Calculated properties

Compound & Symmetry & Case & Theory & Remark & Formation energy ΔE$_{f}$ with the Fermi level at the center of the bandgap [eV] \\
\hline
Cd$_{2}$HgSeS$_{2}$ & Cmc2$_{1}$, orthorhombic & Hg vacancy defect, growth conditions giving the lowest defect formation energy & r2SCAN+rVV10 with HSE06 band edges & further charges may be stable & 1.84 \\
beta-WLa$_{2}$O$_{6}$ & - & O vacancy defect, 4a (0.17, 0.3, 0.25), allowed μ$_{i}$ giving the lowest defect ΔH$_{f}$ & r2SCAN with HSE06 band edges & further charges may be stable & -1.25 \\
alpha-magnesium sulfate & - & Zn-on-Mg substitution, growth conditions giving the lowest defect formation energy & r2SCAN with HSE06 band edges & - & 0.07 \\
C$_{10}$H$_{10}$Na$_{2}$O$_{8}$S$_{2}$ & P2$_{1}$/c, monoclinic & C vacancy defect, 4e (0.49, 0.13, 0.85), μ$_{i}$ from equilibrium with the host's decomposition phases & r2SCAN+rVV10 with HSE06 band edges & - & 0.14 \\
Rb4Mg3H10 & Cmce & Er on Mg's site, site 8f at 0 0.12 0.84, in equilibrium with the phases into which the crystal would decompose & r2SCAN with HSE06 band edges & - & 0.99 \\
AlIn$_{3}$Sb$_{4}$ & I-42m, tetragonal & Er-on-In substitution, 2a (0, 0, 0), allowed μ$_{i}$ giving the lowest defect ΔH$_{f}$ & r2SCAN+rVV10 with HSE06 band edges & - & 1.61 \\
Zn$_{2}$YLaAs$_{2}$O$_{2}$ & P4mm, tetragonal & Se-on-As substitution, 1a (0, 0, 0.46), allowed μ$_{i}$ giving the lowest defect ΔH$_{f}$ & r2SCAN with HSE06 band edges & - & 0.92 \\
rock-salt MgSe & Fm-3m & interstitial Mg, in the growth that favours it most & r2SCAN with HSE06 band edges & further charges may be stable & 1.22 \\
SnIn$_{2}$MgAs$_{4}$ & I-42m, tetragonal & Al-on-Mg substitution, growth conditions giving the lowest defect formation energy & r2SCAN+rVV10 with HSE06 band edges & - & -0.03 \\
yttrium(III) selenide & Fddd, orthorhombic & F-on-Se substitution, 32h position, fractional coordinates 0.12, 0.37, 0.21, optimal growth conditions for forming this defect & r2SCAN+rVV10 with HSE06 band edges & - & 0.52 \\
BeMgS$_{2}$ & I-42d, tetragonal & Li-on-Mg substitution, growth conditions giving the lowest defect formation energy & r2SCAN with HSE06 band edges & - & -0.14 \\
wurtzite-stannite MgCu$_{2}$SiS$_{4}$ & - & interstitial H, growth conditions giving the lowest defect formation energy & r2SCAN with HSE06 band edges & - & 1.81 \\